Simulation summary

Crystal  Space group  Theory  Computed VBM–CBM gap [eV]
TaCr2InB4  Pmmm, no. 47  r2SCAN  0.00